compound & space group & theory & result \\
\hline
hexagonal Hf4GaC2S & P-6m2 & DFT (r2SCAN) & imaginary dielectric function ε2 (interband only) at 3 eV 11; imaginary dielectric function ε2 (interband only) at 5 eV 8.0 \\
cubic La12Ni6Si & Im-3 & DFT (r2SCAN) & imaginary dielectric function ε2 (interband only) at 0.5 eV 83; imaginary dielectric function ε2 (interband only) at 0.75 eV 58; imaginary dielectric function ε2 (interband only) at 1 eV 47; imaginary dielectric function ε2 (interband only) at 1.25 eV 36; imaginary dielectric function ε2 (interband only) at 1.5 eV 26; imaginary dielectric function ε2 (interband only) at 2 eV 17 \\
monoclinic GaSnS3 & P2_1 & r²SCAN+rVV10 & imaginary dielectric function ε2 (interband only) at 0.5 eV 1.9; imaginary dielectric function ε2 (interband only) at 0.75 eV 7.9; imaginary dielectric function ε2 (interband only) at 1 eV 6.9; imaginary dielectric function ε2 (interband only) at 1.25 eV 2.2; imaginary dielectric function ε2 (interband only) at 1.5 eV 0.16; imaginary dielectric function ε2 (interband only) at 2 eV 0.66 \\
trigonal Mg2Ti & P-3m1 & DFT (r2SCAN) & imaginary dielectric function ε2 (interband only) at 0.5 eV 77; imaginary dielectric function ε2 (interband only) at 0.75 eV 66; imaginary dielectric function ε2 (interband only) at 1 eV 41; imaginary dielectric function ε2 (interband only) at 1.25 eV 55; imaginary dielectric function ε2 (interband only) at 1.5 eV 63; imaginary dielectric function ε2 (interband only) at 2 eV 21 \\
orthorhombic Ti2Rh2Zn & Immm & DFT (r2SCAN) & imaginary dielectric function ε2 (interband only) at 3 eV 25; imaginary dielectric function ε2 (interband only) at 5 eV 11 \\
tetragonal Rh8Sn & I4/mmm & DFT (r2SCAN) & imaginary dielectric function ε2 (interband only) at 3 eV 15; imaginary dielectric function ε2 (interband only) at 5 eV 5.4 \\
Zr6IrIn & R-3 & DFT (r2SCAN) & imaginary dielectric function ε2 (interband only) at 0.5 eV 76; imaginary dielectric function ε2 (interband only) at 0.75 eV 57; imaginary dielectric function ε2 (interband only) at 1 eV 43; imaginary dielectric function ε2 (interband only) at 1.25 eV 35; imaginary dielectric function ε2 (interband only) at 1.5 eV 31; imaginary dielectric function ε2 (interband only) at 2 eV 23 \\
CsCl-type PbSe & - & r²SCAN+rVV10 & imaginary dielectric function ε2 (interband only) at 3 eV 21; imaginary dielectric function ε2 (interband only) at 5 eV 7.5 \\
tetragonal Y3Cu2B2N3 & I4/mmm & DFT (r2SCAN) & imaginary dielectric function ε2 (interband only) at 3 eV 9.0; imaginary dielectric function ε2 (interband only) at 5 eV 4.4 \\
tetragonal MgRuGe4 & I4/mcm & DFT (r2SCAN) & imaginary dielectric function ε2 (interband only) at 3 eV 20; imaginary dielectric function ε2 (interband only) at 5 eV 15 \\
tetragonal Ti5GaSb2 & I4/mcm & DFT (r2SCAN) & imaginary dielectric function ε2 (interband only) at 0.5 eV 68; imaginary dielectric function ε2 (interband only) at 0.75 eV 45; imaginary dielectric function ε2 (interband only) at 1 eV 34; imaginary dielectric function ε2 (interband only) at 1.25 eV 23; imaginary dielectric function ε2 (interband only) at 1.5 eV 22; imaginary dielectric function ε2 (interband only) at 2 eV 14 \\
orthorhombic Mg6In5Bi & Immm & DFT (r2SCAN) & imaginary dielectric function ε2 (interband only) at 3 eV 9.2; imaginary dielectric function ε2 (interband only) at 5 eV 1.7 \\